Calculated properties

- BaFe$_4$B$_4$ (P4$_2$/n): PBEsol density 6.87 g/cm³, energy above competing phases 193 meV/atom, states at Fermi level 0.46 per eV per atom
- Ga$_2$GeTe$_2$ (P3m1): r²SCAN+rVV10 density 5.39 g/cm³, energy above competing phases 2 meV/atom, cohesive energy 3.36 eV/atom
- Ti$_7$Pd$_{11}$In$_2$ (P4/mmm): r²SCAN density 9.03 g/cm³, energy above competing phases 29 meV/atom, cohesive energy 4.72 eV/atom, states at Fermi level 0.54 per eV per atom
- La$_8$Mg$_4$Ga$_2$Ge$_2$O$_{23}$ (P1): r²SCAN+U density 6.49 g/cm³, energy above competing phases 44 meV/atom
- Ra$_9$Hg$_2$Se$_9$ (I4/mmm): r²SCAN+rVV10 density 6.89 g/cm³, energy above competing phases 36 meV/atom, cohesive energy 4.03 eV/atom
- TiGeSe (P4/nmm): r²SCAN+rVV10 density 6.53 g/cm³, energy above competing phases 17 meV/atom, cohesive energy 4.79 eV/atom, states at Fermi level 0.23 per eV per atom
- MgAu$_2$GeS$_4$ (I-42m): r²SCAN density 5.84 g/cm³, energy above competing phases 174 meV/atom, cohesive energy 3.49 eV/atom
- Al$_2$W$_3$N$_6$ (P6$_3$22): r²SCAN density 10.73 g/cm³, energy above competing phases 10 meV/atom, cohesive energy 6.40 eV/atom
- Si$_4$B$_2$O$_{11}$ (C2/m): r²SCAN+rVV10 density 1.59 g/cm³, energy above competing phases 97 meV/atom, cohesive energy 6.54 eV/atom
- ordered Ba$_{0.75}$Sr$_{2.25}$BiI$_3$ (Pm-3n): r²SCAN+rVV10 density 4.77 g/cm³, cohesive energy 3.56 eV/atom
- Pt$_3$PbSn$_5$ (Cmce): r²SCAN density 11.13 g/cm³, energy above competing phases 39 meV/atom, cohesive energy 4.41 eV/atom, states at Fermi level 0.34 per eV per atom
- Mo2Al3Si (P3112): r²SCAN density 5.69 g/cm³, cohesive energy 4.75 eV/atom, states at Fermi level 0.348 per eV per atom
- GaAl3Ge4As4O24 (Cmm2): r²SCAN+rVV10 density 5.72 g/cm³, energy above competing phases 2 meV/atom, cohesive energy 5.13 eV/atom
- Nb$_4$O$_9$ (P4/m): r²SCAN density 4.11 g/cm³, energy above competing phases 140 meV/atom, cohesive energy 6.65 eV/atom
- CaLu$_2$HfSe$_6$ (Cmcm): r²SCAN density 6.13 g/cm³, energy above competing phases 24 meV/atom, cohesive energy 5.19 eV/atom
- ordered W$_{0.5}$Mo$_{0.5}$O$_3$ (Pmn2$_1$): r²SCAN+U+rVV10 density 6.36 g/cm³, energy above competing phases 52 meV/atom